Calculated properties

With PBEsol on HSE06 geometries, we obtain for the O–Se complex (OAs–SeAs) in GaAs (charge +1, spin 1/2, about Cs symmetry, nucleus: As with 4 Ga at 2.43 to 2.46 Å, 6.32 Å from the atom with the most spin) (remark: this charge is never the stable one; rough, as it's sensitive to the k-mesh) a ⁷⁵As nuclear quadrupole coupling constant of 19.5 MHz.